First-principles data

DD-PBE0 on HSE06 geometries gives aluminum substituting for gallium complexed with zinc on the gallium site in InGaZnO4 (space group P2/m) (Ga and Zn ordered in rows, charge 0, spin 1/2, about Cs symmetry, nucleus: Zn with 4 O at 1.94 to 1.99 Å, part of the defect, 2.54 Å from the atom with the most spin) (remark: the isotropic part lacks core polarization) an isotropic ⁶⁷Zn hyperfine coupling a of -18.1 MHz and an axial ⁶⁷Zn hyperfine coupling b (A∥ = a + 2b) of 1.80 MHz. hybrid DFT (HSE06) predicts that Li on Zn's site next to a vacancy of Zn in wurtzite ZnO (space group P63mc) (charge -2, spin 1/2, about C1 symmetry, nucleus: Zn with 4 O at 1.94 to 1.99 Å, 3.48 Å from the atom with the most spin) (remark: the isotropic part lacks core polarization) has an isotropic ⁶⁷Zn hyperfine coupling a of -0.99 MHz and an axial ⁶⁷Zn hyperfine coupling b (A∥ = a + 2b) of 0.09 MHz.